First-principles data

K2S3Ti (Cmcm) by r²SCAN → mass density 2.31 g/cc, formation energy ΔE_cp relative to the most competing phases -33 meV atom⁻¹, cohesive energy 4.14 eV per atom
IrNbO2Cl4 (Cm) by r2SCAN+rVV10 → mass density 5.00 g/cc, cohesive energy 4.62 eV per atom
Mo3Ir (Pm-3n) by r²SCAN → mass density 13.01 g/cc, formation energy ΔE_cp relative to the most competing phases 75 meV atom⁻¹, cohesive energy 6.10 eV per atom, total density of states (TDOS) at E_F 1.10 per eV per atom
SeO2 (Pnma) by r2SCAN+rVV10 → mass density 4.40 g/cc, formation energy ΔE_cp relative to the most competing phases 21 meV atom⁻¹, cohesive energy 3.53 eV per atom [measured: SeO2 (downeyite, P42/mbc): density 4.161 g/cm³ (X-ray)]
Na2TiO3 (C2/c) by r²SCAN → mass density 2.96 g/cc, formation energy ΔE_cp relative to the most competing phases 68 meV atom⁻¹, cohesive energy 5.15 eV per atom [measured: Na2TiO3 (phase not stated): density 3.19 g/cm³]
ReSc3Te2Y3 (P-62m) by r²SCAN → mass density 6.25 g/cc, formation energy ΔE_cp relative to the most competing phases -35 meV atom⁻¹, cohesive energy 4.85 eV per atom, total density of states (TDOS) at E_F 0.66 per eV per atom
Ni3P4V5 (Pm) by r²SCAN → mass density 6.50 g/cc, formation energy ΔE_cp relative to the most competing phases 22 meV atom⁻¹, cohesive energy 5.05 eV per atom, total density of states (TDOS) at E_F 0.63 per eV per atom
SrNi2P2 (P4/mmm) by r²SCAN → mass density 5.30 g/cc, cohesive energy 4.38 eV per atom, total density of states (TDOS) at E_F 0.753 per eV per atom
CHfNNb (P4/mmm) by PBE → mass density 10.69 g/cc, formation energy ΔE_cp relative to the most competing phases 33 meV atom⁻¹, cohesive energy 7.72 eV per atom, total density of states (TDOS) at E_F 0.37 per eV per atom
Ga3PtSr (Cmcm) by r²SCAN → mass density 8.12 g/cc, formation energy ΔE_cp relative to the most competing phases -31 meV atom⁻¹, cohesive energy 3.96 eV per atom, total density of states (TDOS) at E_F 0.26 per eV per atom
Cl4Cu2LiRb (I222) by r2SCAN+rVV10 → mass density 3.10 g/cc, formation energy ΔE_cp relative to the most competing phases 41 meV atom⁻¹, cohesive energy 3.39 eV per atom
B4Ti3 (Immm) by r²SCAN → mass density 4.58 g/cc, formation energy ΔE_cp relative to the most competing phases -3 meV atom⁻¹, cohesive energy 6.54 eV per atom, total density of states (TDOS) at E_F 0.30 per eV per atom [measured: density 4.56 g/cm³ (orthorhombic, theoretical (X-ray) density)]
Li6SiO4Cl2 (F-43m) by r2SCAN+rVV10 → mass density 2.15 g/cc, formation energy ΔE_cp relative to the most competing phases 35 meV atom⁻¹, cohesive energy 4.60 eV per atom
TiCuAl (Imma) by r²SCAN → mass density 5.29 g/cc, cohesive energy 4.45 eV per atom, total density of states (TDOS) at E_F 0.46 per eV per atom
Nb5Sb2Te2 (C2/m) by r2SCAN+rVV10 → mass density 8.24 g/cc, formation energy ΔE_cp relative to the most competing phases 20 meV atom⁻¹, cohesive energy 5.33 eV per atom, total density of states (TDOS) at E_F 0.51 per eV per atom
B2O5Si (R32) by r2SCAN+rVV10 → mass density 1.87 g/cc, formation energy ΔE_cp relative to the most competing phases 56 meV atom⁻¹, cohesive energy 6.66 eV per atom
Ca3OTl (Pm-3m) by r²SCAN → mass density 4.97 g/cc, formation energy ΔE_cp relative to the most competing phases 1 meV atom⁻¹, cohesive energy 3.79 eV per atom, total density of states (TDOS) at E_F 0.48 per eV per atom
SbOBr (Pnma) by r2SCAN+rVV10 → mass density 5.12 g/cc, formation energy ΔE_cp relative to the most competing phases 1 meV atom⁻¹, cohesive energy 3.50 eV per atom
BiGaTe4Tl2 (I-42m) by r2SCAN+rVV10 → mass density 7.57 g/cc, formation energy ΔE_cp relative to the most competing phases 69 meV atom⁻¹, cohesive energy 2.86 eV per atom
Ni3RbSe4 (P6/mmm) by r²SCAN → mass density 4.70 g/cc, cohesive energy 3.65 eV per atom, total density of states (TDOS) at E_F 0.517 per eV per atom
Co2FeO6 (C2/m) by r²SCAN → mass density 5.53 g/cc, cohesive energy 4.64 eV per atom, total density of states (TDOS) at E_F 0.329 per eV per atom
Ag2GeRaSe4 (I222) by r2SCAN+rVV10 → mass density 6.30 g/cc, formation energy ΔE_cp relative to the most competing phases -19 meV atom⁻¹, cohesive energy 3.68 eV per atom
MgAl2Si2 (P-3m1) by r²SCAN → mass density 2.34 g/cc, formation energy ΔE_cp relative to the most competing phases 38 meV atom⁻¹, cohesive energy 3.67 eV per atom, total density of states (TDOS) at E_F 0.13 per eV per atom
B16Ho3NaNi4 (I-4m2) by PBEsol → mass density 6.57 g/cc, total density of states (TDOS) at E_F 0.15 per eV per atom